According to OFR2, Zr3SeS (Cmcm) (remark: doubtful: it includes the strain energy of another functional's geometry) has an energy of mixing from Zr3Se2 and Zr3S2 in the I4/mmm structure of 14.88 meV/atom.